According to DFT-PBEsol, the band of the rock of CH3 bonded to Si (mixed with the wag of SiH2 bonded to C and Ge; Si-C stretch of CH3 bonded to Si; the lower in wavenumber of 2 such; one mode per cell) at the reacting site after the step SiH3CH3(g) → SiH2CH3* + H* (at the two atoms of one dimer (bare Ge and bare Ge)) on otherwise hydrogen-saturated 2×1 silicon (001) surface (A_cell = 2.4 nm²) (remark: the product may have lower forms) has an ω_harm of 640 cm⁻¹.